DFT results

r2SCAN+D4 predicts that Cu2ZnIn2SeS4 in Cm (remark: doubtful: it includes the strain energy of another functional's geometry) has a ΔH_mix relative to Cu2ZnIn2Se5 (Cm) and Cu2ZnIn2S5 (Cm) of 5.777 meV/atom. r2SCAN+D4 gives Cu2ZnIn2Se4S in Cm, no. 8 (remark: doubtful: it includes the strain energy of another functional's geometry) a ΔH_mix relative to Cu2ZnIn2Se5 (Cm) and Cu2ZnIn2S5 (Cm) of 2.584 meV/atom. SG4 predicts that Cu2ZnIn2Se2S3 in Cm, no. 8 (remark: doubtful: it includes the strain energy of another functional's geometry) has a ΔH_mix relative to Cu2ZnIn2Se5 (Cm) and Cu2ZnIn2S5 (Cm) of 6.807 meV/atom.